DFT results

According to HSE03, RaSrCaFeS₆ (#216) (spins alternating (001) planes) has a maximum spin magnetic moment on a single atom of 2.986 Bohr magnetons.

At the LDA level, Sc2CrAuC (Cmmm) (spins 120° spiral) shows a density of states within about 0.4 eV of the Fermi energy of 0.803 states/eV per atom and a maximum spin magnetic moment on a single atom of 1.135 Bohr magnetons.

At the MS0 level, V2Pt3S4Se6 (P3m1) (+1.5% biaxial strain in the (0001) plane) shows a total magnetic moment per atom of 0.16 μ_B/atom.

At the PET-OMat-S (machine-learned potential) level, ZrTiSi (#139) (remark: without LO-TO splitting) shows a highest optical phonon frequency at Γ of 331 cm-1.